DFT results

Formula & Symmetry & Case & Method & Remark & Result \\
\hline
dehydrated amorphous SiO$_2$ with strained, exposed Si sites and 1.4 free OH/nm² & - & O atom (bonded to C and Si, and to Si of the surface) of intact adsorbed SiMe3(OMe), θ = 0.69 nm⁻² & HSE06 ΔSCF on r²SCAN+rVV10 geometries & its lab check passed, but had no case like this; one small patch, and a learned potential made the glass; the surface is metastable, as it has a lower form & O 1s XPS binding energy referred to the vacuum level of the surface before adsorption and calibrated to a single measured peak 540.05 eV; binding energy offset of the oxygen 1s photoemission peak from the substrate's own peak 1.89 eV \\
Ru(0001) surface with a monolayer of hydrogen adsorbed at fcc hollow sites & - & C atom (in C2H2F3O2; bonded to H, 2 O and C) of reacted CF3COOH (turned into C2H2F3O2 (with H from the slab, on Ru)), θ = 0.99 nm⁻² & PBEsol ΔSCF on r²SCAN+rVV10 geometries & not checked against measurements; other products may be lower & work-function-corrected C 1s BE shift (adsorbate-free surface Φ added) relative to C bonded to 2 O and C in gas-phase CF$_3$COOH -3.29 eV \\
subsurface interstitial H under the Ni-terminated δ-Ni2Si(100) surface & - & axes b < a < c, 1.9 H atoms/nm², most stable site 2.15 to 4.3 Å deep & RPBE on rescaled rev-vdW-DF2 geometries & the same calculation in rev-vdW-DF2 missed its lab check on pure metals & relative energy (on-surface hydrogen taken as zero) 1.13 eV \\
beryllium selenide & F$\bar{4}$3m, no. 216 & glide on (111) with slip vector 1/2[1$\bar{1}$0], shuffle-set slip & PBEsol on r²SCAN geometries & not checked against measurements & unstable stacking fault energy γ$_{usf}$ with relaxation only normal to the slip plane 1351 mJ/m² \\
Mo-Al compound MoAl$_{12}$ & Im$\bar{3}$, no. 204 & - & optB88-vdW//rev-vdW-DF2 & - & harmonic formation enthalpy at 298 K -0.137 eV atom⁻¹ \\
interstitial O in amorphous Ga-Zn oxide (Ga:Zn = 1:1) & - & at a site where it rests at charge 0 as a peroxide ion, with O bonded to Ga at 1.88 Å, Zn at 1.99 Å, and O bonded to Zn at 1.98 Å, Zn at 1.98 Å & HISS & a learned potential made the glass; not checked against measurements, and a related check on crystals missed; a single hole may be bound too weakly; one site in one model & charge-state transition level (0/-1) under the CBM 0.99 eV; charge-state transition level (-1/-2) under the CBM 1.70 eV; charge-state transition level (0/-1) referenced to the VBM 2.47 eV; charge-state transition level (-1/-2) referenced to the VBM 1.75 eV \\
amorphous In-Ga-Zn oxide (In:Ga:Zn = 1:3:2) & - & In atom (bonded to 5 O; 3.75 Å from the defect) at interstitial H (charge +1; as a hydroxyl; nearest metals Ga at 2.5 Å, Zn at 2.7 Å, In at 2.8 Å, Ga at 3.4 Å and Ga at 3.4 Å) & r2SCAN & not checked against measurements; a learned potential made the glass; without the cell's charged background, about 0.2 eV higher per unit of positive charge; with the core hole its sign may differ & initial-state In 1s core-level shift (CLS) from the mean In binding energy in the defect-free film 0.19 eV; initial-state contribution to the In 1s binding energy shift, referenced to the same atom with no defect present -0.04 eV \\
PCl$_3$ precursor or reactant on a fluorinated monoclinic HfO$_2$($\bar{1}$11) surface with 18.3 fluorine atoms per nm² & - & undissociated, 0.76 molecules/nm² & r²SCAN+rVV10 & the surface is metastable, as it has a lower form & shortest adsorbate–surface P–Hf distance 3.28 angstrom; largest change in P-Cl bond length on adsorption -0.028 angstrom \\
InGaZnO$_4$ (amorphous, low density, 5.53 g/cm³) & - & In atom (neighbours O at 2.08, 2.10 and 2.24 Å; H at 1.68 Å; nearest metal In at 3.37 Å; 1.68 Å from the defect) at an O vacancy holding one H (charge 0; as H on metal; the missing O was bonded to 2 In and 1 Zn; nearest metals In at 1.9 Å, In at 2.3 Å, Zn at 2.4 Å, In at 3.2 Å and Zn at 3.3 Å) & HSE06 on r²SCAN geometries & not checked against measurements; a learned potential made the glass; this method's Ga and In couplings were 30 to 70% too small in two measured radicals; the isotropic part lacks core polarization; this form is never the stable one in HSE06 & A$_{iso}$(¹¹⁵In) -158 MHz; principal hyperfine parameter A$_{ii}$ of ¹¹⁵In (smallest in magnitude) -147 MHz; second-strongest principal hyperfine coupling to the indium-115 nucleus -162 MHz; ¹¹⁵In A-tensor principal value (largest by absolute value) -167 MHz \\
gaseous SeH(vinyl) & - & name: hydrido(vinyl)selenium & binary-encounter-Bethe (BEB) theory on Hartree-Fock orbitals with an ωB97M-V threshold & not checked against measurements & total ionisation cross section σ$_{ion}$ for 10 eV electrons 0.339 Å²; total ionisation cross section σ$_{ion}$ for 12 eV electrons 0.830 Å²; total ionisation cross section σ$_{ion}$ for 15 eV electrons 2.08 Å²; total ionisation cross section σ$_{ion}$ for 20 eV electrons 4.17 Å²; total ionisation cross section σ$_{ion}$ for 30 eV electrons 6.99 Å²; total ionisation cross section σ$_{ion}$ for 50 eV electrons 9.08 Å² \\
interstitial H in amorphous In-Ga-Zn oxide (In:Ga:Zn = 3:1:1) & - & mean over samples & HSE06 + transition-state theory with r²SCAN prefactors & a learned potential made the glass; the activation energy is too high, to judge by measurements & lg(D / cm² s⁻¹) at 100 °C, Fermi level at E$_C$, with trapping at charge -1 -18.5; lg(D / cm² s⁻¹) at 200 °C, Fermi level at E$_C$, with trapping at charge -1 -14.9; lg(D / cm² s⁻¹) at 300 °C, Fermi level at E$_C$, with trapping at charge -1 -12.5; lg(D / cm² s⁻¹) at 400 °C, Fermi level at E$_C$, with trapping at charge -1 -10.8 \\
the reaction AlH(CH3)2* → AlH(CH3)* + CH3* on Al-terminated θ-CuAl2(001) precovered with 2.2 acac per nm² & - & 1.83 nm² cell, acac: acetylacetonate & RPBE//rev-vdW-DF2 & the surface itself rearranges; the layer rearranges into a lower form than its reference; the layer has a lower arrangement that the search missed; counts from the reactant's rearranged layer; the top lies below the separated reactants or products & forward activation barrier from the adsorbed reactant 0.02 eV \\
a-In-Ga-O (cation ratio In:Ga = 1:2) & - & O atom (bonded to 1 In and 2 Ga; 2.70 Å from the defect) at an O vacancy (charge 0; the missing O was bonded to 4 Ga; nearest metals Ga at 1.8 Å, Ga at 2.1 Å, Ga at 2.3 Å, Ga at 2.3 Å and Ga at 3.2 Å) & LAK on r²SCAN geometries & such values missed their lab check; a learned potential made the glass & oxygen-17 quadrupolar coupling C_Q 4.82 MHz \\
ScPtGe (scandium platinum germanide) & Pnma, no. 62 & r²SCAN meta-GGA geometry, axes labelled c, a, b from longest to shortest & r²SCAN+SOC & - & ballistic conductance per unit area across the (111) plane 0.455 ×10¹⁵ S/m² \\
a-Ga-Zn-O (cation ratio Ga:Zn = 1:5) & - & Zn atom (neighbours O at 1.90, 1.93, 2.01 and 2.11 Å; nearest metal Zn at 2.87 Å; 5.01 Å from the defect) at an O vacancy (charge +1; the missing O was bonded to 1 Ga and 3 Zn; nearest metals Ga at 1.8 Å, Zn at 2.3 Å, Zn at 2.3 Å, Zn at 2.4 Å and Zn at 3.5 Å) & LAK on r²SCAN geometries & a learned potential made the glass; this form is never the stable one in HSE06 & atomic s spin population ρ$_s$ in the PAW sphere 0.003 electrons; p-electron spin moment of the atom within its PAW sphere 0.003 electrons; on-site d spin population (PAW sphere) 0.002 electrons \\
gaseous TiF3Cl & - & name: chlorotrifluorotitanium & ωB97M-V//ωB97X-D3(BJ) & - & vertical IE 12.71 eV \\
otherwise H-passivated (110) surface of Si & - & loss peak (mostly the Si-H stretch of SiH bonded to three Si) in the infrared difference spectrum (after less before, reacting groups only, field normal to the surface, 20 cm-1 line width) of the step SiH3Cl(g) → SiH3* + Cl* (at two bonded surface atoms (bare Si and bare Si)), simulation cell of 1.3 nm² & r²SCAN+rVV10 & not checked against measurements; this method's intensities are noisy on Si and Ge, and weak ones by twofold or more; the product may have lower forms & integrated IR intensity of a single line as high as the loss peak, per cell 13 km/mol \\
gaseous AlMe2(OEt) & - & name: ethoxodimethylaluminium & CCSD(T)//ωB97X-D3(BJ) & not checked against measurements & vertical IE 9.88 eV; adiabatic ionisation potential (AIP) 9.05 eV \\
O vacancy holding two H in amorphous In-Ga-Zn oxide (In:Ga:Zn = 1:4:1) & - & average over sites & HISS & a learned potential made the glass; not checked against measurements & energy change per H on filling the vacancy from H$_2$ gas (negative if energy is released), charge state 0 when empty and 0 when filled, E$_F$ = E$_C$ 0.04 eV; energy change per H on filling the vacancy from H$_2$ gas (negative if energy is released), charge state +2 when empty and 0 when filled, E$_F$ = E$_C$ -0.57 eV \\
CF$_3$COOH on an initially clean (100) surface of TiN & - & undissociated, 0.86 molecules/nm² & r²SCAN+rVV10 & at best metastable, as a reacted form is lower in r2SCAN+rVV10 & surface distortion energy 0.86 eV; deformation energy of the adsorbate 2.69 eV; interaction energy (E$_{int}$) of the distorted fragments, adsorbate and surface -5.41 eV; adsorption energy contribution from nonlocal vdW correlation -0.45 eV \\
aqueous half-reaction [Pd(OH)4(H2O)2] + 2 e⁻ ⇌ [Pd(OH)4]²⁻ + 2 H2O & - & - & r²SCAN-D4/SMD//B3LYP-D4 with no outer waters and a literature proton hydration energy & the same calculation in ωB97M-V/SMD missed its lab check; the method's mean absolute error on like measurements is 0.26 V & standard potential E° vs. SHE 0.42 V \\
polar orthorhombic (Pca21) ZrO2 with Y on 6.25% of the cation sites and Ta on 6.25% of the cation sites & - & stress-free, one quasi-random Zr28Y2Ta2O64 cell, uniform polarization reversal with the polar and spacer layers swapping roles & HSE06 on r²SCAN+rVV10 geometries & not checked against measurements; the band's highest image may be no saddle; may be too low, as this method's own top may lie elsewhere; another path to the same state is lower & polarization switching barrier 34.5 meV per formula unit \\
SiMeCl3 adsorbed on β-Si3N4(0001) with 6.0 NH2 and 6.0 NH per nm² & - & undissociated, 0.67 molecules/nm² & r²SCAN+rVV10 & - & Bader charge on the adsorbate (net, positive for electron loss) -0.01 e; ΔE$_{vac}$ on adsorption 0.29 eV \\
model 2 of the a-SiO$_2$/a-InGaZnO$_4$ interface with a nearby O vacancy and added N & - & 0.5 Å into the a-InGaZnO$_4$ from interface 1 & HISS & one site in one model; includes a wider rearrangement of the stack; the same calculation in HSE06 missed its lab check & E$_t$ − E$_v$ (+3/0), a-InGaZnO$_4$ 1.35 eV \\